First-principles data

[r²SCAN] (100) V10Co surface in C2/m, monoclinic, 10.4 Å slab: N(E) within ~0.2 eV of EF = 1.165 states/eV per atom